amorphous oxide of Ga and Zn in the atomic ratio 1:1, O atom (bonded to 3 Ga and 1 Zn; 3.47 Å from the defect) at an O vacancy (charge +2; the missing O was bonded to 2 Ga and 1 Zn; nearest metals Zn at 1.6 Å, Ga at 2.2 Å, Ga at 2.6 Å, Zn at 3.2 Å and Ga at 3.3 Å) / HSE06 on r2SCAN geometries (remark: such values missed their lab check; a learned potential made the glass; includes a lasting rearrangement of the glass) / quadrupole coupling C_Q of ¹⁷O 2.56 MHz
SiH3(NMe2) adsorbed on fluorinated monoclinic ZrO2(001), with 7.5 bridging F per nm², coverage 0.93 per nm², intact / r2SCAN+rVV10 (remark: not checked against measurements) / adsorption energy (negative if bound) -1.25 eV
bixbyite In2O3, F–Zn complex (F(i)–Zn(In)), charge -1, spin 1/2, on the In site with 6 O at a mean 2.18 Å, about C1 symmetry, nucleus: Zn with 6 O at 2.01 to 2.28 Å, part of the defect, 2.01 Å from the atom with the most spin / HSE06 hybrid DFT (remark: the isotropic part lacks core polarization) / isotropic ⁶⁷Zn hyperfine coupling a -17.6 MHz / axial ⁶⁷Zn hyperfine coupling b (A∥ = a + 2b) 0.95 MHz
(0001)-oriented hexagonal La2O3 with a hydroxylated surface carrying 10.0 OH sites per nm², N atom (in C6H17N2OZr; bonded to 2 C and Zr; one of 2 alike) of the adsorbed product of the step O-Zr(NEtMe)3* + H2O → O-Zr(NEtMe)2(OH)* + HNEtMe (earlier: Zr(NEtMe)4 binds at O-H and loses NEtMe as HNEtMe), coverage 0.83 per nm² / PBEsol ΔSCF on r2SCAN+rVV10 geometries (remark: not checked against measurements; one of several forms of this termination; the surface is metastable, as it has a lower form; the product may have lower forms; a little less sure, as it converged slowly) / core-level N 1s binding-energy shift (relative to N bonded to 2 C and Zr in gaseous Zr(NEtMe)4) -1.59 eV
amorphous oxide of In and Ga in the atomic ratio 2:1, O atom (bonded to 3 In and 1 Ga; 3.12 Å from the defect) at interstitial H (charge -1; as H on metal; nearest metals In at 1.8 Å, In at 1.9 Å, In at 2.9 Å, In at 3.0 Å and Ga at 3.7 Å) / LAK on r2SCAN geometries (remark: such values missed their lab check; a learned potential made the glass; usually not the lowest form at this charge) / quadrupole coupling C_Q of ¹⁷O -2.56 MHz
reaction Ni(CH2CHCH2)(Cp)* → Ni(CH2CHCH)(Cp)* + H* on Ni/Si-terminated NiSi(111) precovered with 2.6 Si per nm², 1.16 nm² cell / harmonic transition-state theory on rev-vdW-DF2 (remark: this method missed its lab check on clean surfaces' barriers; may be too fast, as any rise to the separated fragments isn't counted) / log10 of the forward rate constant in s⁻¹ (200 °C) 1.8 / log10 of the forward rate constant in s⁻¹ (300 °C) 3.8 / log10 of the forward rate constant in s⁻¹ (400 °C) 5.2
a-Al2O3-coated a-InGa3Zn2O8, O vacancy with added 2 H (charge +4; 0.4 Å into the amorphous Al2O3 from the interface; nearest its centre are H at 2.1 Å, Ga at 2.3 Å and O at 2.4 Å) in a stack / PBEsol on HSE06 geometries (remark: atoms' shifts narrowly missed their lab check; one small model of the interface; includes a wider rearrangement of the stack; an unsure alignment; the passivant doesn't stay bonded at the defect) / initial-state Ga 2p binding-energy shift caused by the defect (one atom 2.3 Å from the defect's centre) 0.68 eV / initial-state O 1s binding-energy shift caused by the defect (one atom 2.4 Å from the defect's centre, the lower in value of 2 sorts there) 0.48 eV / initial-state O 1s binding-energy shift caused by the defect (one atom 2.4 Å from the defect's centre, the higher in value of 2 sorts there) 1.35 eV / initial-state O 1s binding-energy shift caused by the defect (one atom 2.5 Å from the defect's centre, the lower in value of 2 sorts there) 1.32 eV / initial-state O 1s binding-energy shift caused by the defect (one atom 2.5 Å from the defect's centre, the higher in value of 2 sorts there) 1.64 eV / initial-state O 1s binding-energy shift caused by the defect (one atom 2.6 Å from the defect's centre) 1.34 eV
reaction of adsorbed ZrF4 with adsorbed AlH3 to adsorbed AlH3F and adsorbed ZrF3 on Al-terminated D0₂₃-ZrAl3(110) / harmonic transition-state theory on rev-vdW-DF2 (remark: this method missed its lab check on barriers) / log10 of the forward rate constant in s⁻¹ (200 °C, per site at unit coverages) 0.0 / log10 of the forward rate constant in s⁻¹ (300 °C, per site at unit coverages) 2.4 / log10 of the forward rate constant in s⁻¹ (400 °C, per site at unit coverages) 4.1 / log10 of the backward rate constant in s⁻¹ (300 °C, per site at unit coverages) 10.0
SiI adsorbed on Si-terminated Mo3Si(110) with 17.7 × 10¹⁴ atoms/cm² of predeposited Si, 1.35 nm² cell / rev-vdW-DF2 (remark: the surface itself rearranges; the search may have missed a lower arrangement of the layer) / shortest bond from adsorbate Si to surface Si 2.40 Å / Si-I bond length within the adsorbate 2.49 Å
F-43m SiGe with [O_Si] = 1.5×10²¹ cm⁻³ (6.25% of Si sites), ordered alloy, periodic array of neutral dopants, at the undoped r2SCAN lattice, site symmetry mm2, no spin-orbit coupling / r2SCAN meta-GGA (remark: not checked against measurements; the host is distorted throughout the cell; another form is close in energy, and other methods may prefer it; other states lie between the host-like edges; its carriers are neither clearly free nor bound) / calculated change in the band gap on doping (between the host-like band edges) 0.514 eV
diamond (Fd-3m structure) in which nitrogen substitutes for 3.12% of the carbon atoms (5.5×10²¹ impurities per cubic centimeter), periodic array of neutral dopants, at the undoped r2SCAN lattice, site symmetry 3m, no spin-orbit coupling / LAK on r2SCAN geometries (remark: not checked against measurements) / shift on doping of the lowest level into which the valence band edge splits (minority spin) -0.201 eV / spectral weight of the lowest level into which the valence band edge splits (minority spin) 65 % / shift on doping of the second-lowest level into which the valence band edge splits (minority spin) 0.329 eV / spectral weight of the second-lowest level into which the valence band edge splits (minority spin) 29 %
amorphous In-Ga oxide (In:Ga = 1:5), In atom (neighbours O at 2.05, 2.11, 2.14, 2.14, 2.25 and 2.48 Å; nearest metal Ga at 3.11 Å), defect-free, quenched sample 6 / HSE06 ΔSCF on r2SCAN geometries (remark: not checked against measurements; a learned potential made the glass) / core-level In 3d binding-energy shift (relative to its element's mean in the defect-free film) 0.06 eV
gaseous Co(acac)2, name: bis(acetylacetonato)cobalt / G0W0@ωB97X-D3(BJ)//ωB97X-D3(BJ) (remark: not checked against measurements) / binding energy of occupied level 31 (counted from the highest, with levels of like energy grouped) 16.1 eV / binding energy of occupied level 32 (counted from the highest, with levels of like energy grouped) 16.2 eV / binding energy of occupied level 33 (counted from the highest, with levels of like energy grouped) 16.4 eV / binding energy of occupied level 34 (counted from the highest, with levels of like energy grouped) 16.6 eV / binding energy of occupied level 35 (counted from the highest, with levels of like energy grouped) 17.4 eV / binding energy of occupied level 36 (counted from the highest, with levels of like energy grouped) 17.6 eV
isolated Ir adatom on the bare ZrN(100) surface / transition-state theory on rev-vdW-DF2 (remark: the same calculation in r2SCAN+rVV10 missed its lab check on barriers; the program warned about an electronic state; the prefactor is assumed, and may be tenfold off) / rate per path of hopping in the easiest direction (25 °C) 3.5 s⁻¹ / rate per path of hopping in the easiest direction (100 °C) 1300 s⁻¹ / rate per path of hopping in the easiest direction (250 °C) 1.1e+06 s⁻¹ / rate per path of hopping in the easiest direction (400 °C) 5.2e+07 s⁻¹
CH2C(O)CHCC(ads) → CHC(O)CHCC(ads) + H(ads) on RuAl(110) with mixed Al/Ru termination / harmonic transition-state theory on r2SCAN+rVV10//rev-vdW-DF2 (remark: the same calculation in rev-vdW-DF2 missed its lab check on barriers; the slab's lower magnetic state isn't used) / log10 of the forward rate constant in s⁻¹ (200 °C) 7.0 / log10 of the forward rate constant in s⁻¹ (300 °C) 8.1 / log10 of the forward rate constant in s⁻¹ (400 °C) 8.8 / log10 of the backward rate constant in s⁻¹ (300 °C, per site at unit coverages) 6.4
interstitial H in amorphous In-Ga oxide (In:Ga = 1:1), 180-atom sample no. 2 / HISS + transition-state theory with r2SCAN prefactors (remark: a learned potential made the glass; the activation energy is too high, to judge by measurements) / log10 of the diffusivity's Arrhenius prefactor in cm²/s (charge +1, 100 to 400 °C) -1.0
SiH3CH3 adsorbed on the Si-terminated TaSi2(10-12) surface pre-covered by 6.5 I nm⁻², 1.53 nm² cell / optB88-vdW//rev-vdW-DF2 (remark: a rough estimate, and no saddle; the path's top lies elsewhere) / energy to press the molecule through the layer, relative to the gas 1.42 eV
wurtzite AlN (space group P63mc), Ti–O complex (Ti(Al)–O(N)), charge -1, spin 3/2, about C1 symmetry, nucleus: Al with 1 O at 1.80 Å and 3 N at 1.86 to 1.88 Å, 3.21 Å from the atom with the most spin / DD-PBE0 on HSE06 geometries / quadrupole coupling eQVzz/h of ²⁷Al 6.89 MHz / net spin on the atom (in its Voronoi cell) 0.012 electrons
CdTe (F-43m) at a substitutional N doping level of 9.0×10²⁰ cm⁻³ (Te-site dopant fraction x = 6.25%), periodic array of neutral dopants, at the undoped r2SCAN+rVV10 lattice, no spin-orbit coupling / r2SCAN meta-GGA (remark: not checked against measurements) / Fermi level below the valence band edge 0.173 eV / Fermi level below the conduction band edge 1.030 eV
surface decomposition of CH3CH(CH3)NCH2* to CH3CH(CH3)NCH* + H* on the Al termination of NiAl(100) / r2SCAN+rVV10//rev-vdW-DF2 (remark: not checked against measurements) / reaction energy (each species adsorbed separately) -0.31 eV
a-InGaZnO4 (cooling rate 270 K/ps), Zn atom (with a share of the trapped electrons; neighbours O at 1.91, 1.94 and 2.07 Å; nearest metal In at 2.66 Å; 1.99 Å from the defect) at an O vacancy with one H 3.5 Å away (charge -1; as H on metal; the missing O was bonded to 1 In and 3 Zn; the metals nearest to the vacant site are In at 1.6 Å, In at 1.8 Å, Zn at 2.0 Å, Zn at 3.6 Å and In at 3.9 Å) / LAK ΔSCF on r2SCAN geometries (remark: not checked against measurements; a learned potential made the glass; metals trap two of the electrons, and in HSE06 such forms are almost never as stable as charge +1; includes a lasting rearrangement of the glass; without the cell's charged background, about 0.2 eV higher per unit of positive charge) / core-level Zn 2p binding-energy shift (relative to its element's mean in the defect-free film) 0.51 eV
bare TiN(100), C atom (bonded to 2 H and 2 C; one of 2 alike) of intact adsorbed BuNH2, coverage 0.86 per nm² / PBEsol ΔSCF on r2SCAN+rVV10 geometries (remark: not checked against measurements; the hole is probably overscreened in this small cell) / core-level C 1s binding-energy shift (relative to C bonded to 2 H and 2 C in gaseous BuNH2, a mean over 2 such atoms, after adding the adsorbate-free surface's work function) -1.26 eV
Ga/V-codoped ZrO2 in the antipolar Pbca phase, 6.25 cation% Ga and 6.25 cation% V, stress-free, one quasi-random Zr28Ga2V2O64 cell / DFT (PBEsol) (remark: not checked against measurements) / energy relative to the monoclinic phase 57.5 meV per formula unit
amorphous Ga2O3, Ga atom (bonded to 4 O; 3.98 Å from the defect) at an O vacancy (charge 0; the missing O was bonded to 3 Ga; nearest metals Ga at 1.6 Å, Ga at 1.8 Å, Ga at 2.1 Å, Ga at 3.1 Å and Ga at 3.3 Å) / r2SCAN meta-GGA (remark: such values missed their lab check; a learned potential made the glass) / quadrupole coupling C_Q of ⁷¹Ga -17.1 MHz / field-gradient asymmetry η 0.75
wurtzite-structure GaN containing 16.7 at.% zinc and 16.7 at.% silicon relative to total cations, (0001) film at -2% biaxial strain, one quasi-random Ga32Zn8Si8N48 cell, uniform polarization reversal through the layered hexagonal structure / r2SCAN+rVV10 / volume per cation site (at the transition state) 22.08 Å³ / c/a ratio (at the transition state) 1.736 / calculated band gap (at the transition state) 1.8 eV
(0001)-oriented wurtzite-type Zn0.67Mg0.33O between N-terminated WN(0001) electrodes at zero bias, 8 cation planes thick, ordered alloy with zigzag chains of the rarer cation, NiAs-type WN strained to fit the film, abrupt single-domain model / PBEsol on r2SCAN+rVV10 geometries (remark: not checked against measurements; an electrode reconstructed; carriers spilled into the film in r2SCAN+rVV10, so barriers and fields reflect a pinned band edge, not the interface) / out-of-plane electric field in the film (negative if it opposes the polarization) -2.9 MV/cm
distorted, bare (100) slab of cubic TaN, C atom (bonded to 3 H and C; one of 2 alike) of intact adsorbed ZnEt2, coverage 0.65 per nm² / r2SCAN ΔSCF on r2SCAN+rVV10 geometries (remark: its lab check passed, but had no case like this; the thin slab distorts; the surface is metastable, as it has a lower form; the slab is probably too thin, so it may be 0.4 eV off) / core-level C 1s binding energy (from the Fermi level, calibrated to one measured line) 285.57 eV
S-adsorbed Mo(211) (θ = 16.5 S/nm², initially adsorbate-free surface), 0.97 nm² cell / RPBE//r2SCAN+rVV10 (remark: a rebuilt layer, which a real surface needn't reach; r2SCAN+rVV10 missed its lab check on level shifts; r2SCAN+rVV10's magnetism here may be an artefact) / work function 5.03 eV / change in work function from the unmodified surface 1.10 eV
SiHCl3 adsorbed on α-cristobalite SiO2(101) with 4.9 F per nm², coverage 0.61 per nm², intact / r2SCAN+rVV10 (remark: not checked against measurements) / adsorption energy (negative if bound) -0.37 eV
one Pb atom on free-standing monolayer 1H-MoTe2 with O in place of one Te of the upper face / rev-vdW-DF2 on r2SCAN+rVV10 geometries (remark: the same calculation in r2SCAN+rVV10 missed its lab check; the saddle is unconfirmed) / energy relative to the free atom (at the transition state for passing through) 1.48 eV / energy relative to an adatom on the pristine sheet (at the transition state for passing through) 2.62 eV
substitutional Hf on an Al site near the amorphous HfO2/amorphous Al2O3 interface, 1.1 Å into the amorphous Al2O3 from interface 1, at a site bonded to 5 O / TASK (remark: one site in one model; shallow levels aren't counted) / stable charge with the Fermi level at the VBM of amorphous HfO2 1 e / stable charge with the Fermi level at the CBM of amorphous HfO2 -1 e
ferroelectric orthorhombic HfO2, Y–C complex (Y(Hf)–C(O)), charge 0, spin 1/2, on the O site with 4 Hf at a mean 2.18 Å, about C1 symmetry, nucleus: Hf with 6 O at 2.03 to 2.23 Å and 1 C at 2.21 Å, 2.21 Å from the atom with the most spin / DD-PBE0 on HSE06 geometries (remark: the electron may be partly the host's own) / net spin on the atom (in its Voronoi cell) -0.002 electrons